{"formula": "Si(100)-(2×1), with one NH2 and one H on each dimer, and every NH2 on the same side of the row", "case": "surface Si atom (bonded to H and 2 Si, and to O of the adsorbate; 1.6 Å below the adsorbate-free surface's top heavy atom) beside reacted H2O2 (split into H2O (with no bond to the surface) and O (on Si)), coverage 0.85 per nm²", "xc": "PBEsol ΔSCF on r2SCAN+rVV10 geometries", "remark": "other products may be lower", "core-level Si 2p3/2 binding energy (from the vacuum level of the adsorbate-free surface, calibrated to one measured line) [eV]": 104.55, "core-level Si 2p3/2 binding-energy shift (relative to the substrate's own line) [eV]": 1.16}
{"formula": "SiO2(101) (α-cristobalite, single SiOH: 4.9 nm⁻²)", "case": "Si atom (in Cl3H2HfO3Si; bonded to O and 3 Cl) of the adsorbed product of the step Hf-O-H* + SiCl4 → Hf-O-SiCl3* + HCl (earlier: HfCl4 binds at O-H and loses Cl as HCl, then H2O replaces the grafted group's Cl with OH, releasing HCl (three times)), adsorption density 0.61 nm⁻²", "xc": "PBEsol ΔSCF on r2SCAN+rVV10 geometries", "remark": "its lab check passed, but had no case like this; the product may have lower forms", "core-level Si 2p3/2 binding energy (from the vacuum level of the adsorbate-free surface, calibrated to one measured line) [eV]": 108.68, "core-level Si 2p3/2 binding-energy shift (relative to the substrate's own line) [eV]": 0.28}
{"formula": "clean (111) surface of copper", "case": "Si atom (in C2H6ClSi; bonded to 2 C and Cl, and to 3 Cu of the surface) of reacted SiMe2Cl2 (split into C2H6ClSi (on Cu) and Cl (on Cu)), adsorption density 1.14 nm⁻²", "xc": "PBEsol ΔSCF on r2SCAN+rVV10 geometries", "remark": "its lab check passed, but had no case like this; other products may be lower", "core-level Si 2p3/2 binding energy (from the Fermi level, calibrated to one measured line) [eV]": 100.39}
{"formula": "bare NiSi(010), in the setting Pnma, whose b is the shortest axis", "case": "surface Si atom (bonded to 4 Ni and Si, and to O of the adsorbate; level with the adsorbate-free surface's top heavy atom) beside intact adsorbed H2O2, coverage 0.89 per nm²", "xc": "r2SCAN ΔSCF on r2SCAN+rVV10 geometries", "remark": "its lab check passed, but had no case like this; the thin slab distorts; the surface is metastable, as it has a lower form; at best metastable, as a reacted form is lower", "core-level Si 2p3/2 binding energy (from the Fermi level, calibrated to one measured line) [eV]": 99.99, "core-level Si 2p3/2 binding-energy shift (relative to the substrate's own line) [eV]": 0.42, "initial-state part of the Si 2p3/2 shift (relative to the substrate's own line) [eV]": 0.33, "final-state (screening) part of the Si 2p3/2 shift (relative to the substrate's own line) [eV]": 0.09}
{"formula": "amorphous Si3N4 with 4.3 NH2 and 4.3 NH per nm²", "case": "surface Si atom (bonded to 3 N, and to O of the adsorbate; 2.3 Å below the adsorbate-free surface's top heavy atom) beside reacted RuCpEt(CO)2 (inserted into a surface Si-N bond), coverage 0.86 per nm²", "xc": "HSE06 ΔSCF on r2SCAN+rVV10 geometries", "remark": "its lab check passed, but had no case like this; one small patch, and a learned potential made the glass; the surface is metastable, as it has a lower form; other products may be lower", "core-level Si 2p3/2 binding energy (from the vacuum level of the adsorbate-free surface, calibrated to one measured line) [eV]": 105.37, "core-level Si 2p3/2 binding-energy shift (relative to the substrate's own line) [eV]": 0.10}
{"formula": "bare CoSi2(111), ending in a Si-Co-Si trilayer", "case": "surface Si atom (bonded to 3 Co and 2 Si, and to C of the adsorbate; 0.1 Å below the adsorbate-free surface's top heavy atom; one of 2 alike) beside intact adsorbed C2H4, coverage 0.91 per nm²", "xc": "RPBE ΔSCF on r2SCAN+rVV10 geometries", "remark": "its lab check passed, but had no case like this", "core-level Si 2p3/2 binding energy (from the Fermi level, calibrated to one measured line) [eV]": 99.21, "core-level Si 2p3/2 binding-energy shift (relative to the substrate's own line) [eV]": -0.29}
{"formula": "amorphous InGaZnO4 surface at a coverage of 6.9 OH per nm²", "case": "Si atom (bonded to 3 Cl and Si, and to 2 O of the surface) of intact adsorbed Si2Cl6, adsorption density 0.86 nm⁻²", "xc": "PBEsol ΔSCF on r2SCAN+rVV10 geometries", "remark": "its lab check passed, but had no case like this; one small patch, and a learned potential made the glass; the surface is metastable, as it has a lower form; at best metastable, as a reacted form is lower; a bond of the surface opens", "core-level Si 2p3/2 binding energy (from the vacuum level of the adsorbate-free surface, calibrated to one measured line) [eV]": 107.16}
{"formula": "hydroxylated (-111) face of monoclinic-phase HfO2 bearing 2.3 terminal and 2.3 bridging OH groups per square nanometer", "case": "Si atom (in Cl5Si2; bonded to 2 Cl and Si, and to 2 O of the surface) of the adsorbed product of the step O-H* + Si2Cl6 → O-Si(SiCl3)Cl2* + HCl (SiCl3 = trichlorosilyl), adsorption density 0.76 nm⁻²", "xc": "r2SCAN ΔSCF on r2SCAN+rVV10 geometries", "remark": "its lab check passed, but had no case like this; the product may have lower forms", "core-level Si 2p3/2 binding energy (from the vacuum level of the adsorbate-free surface, calibrated to one measured line) [eV]": 106.85}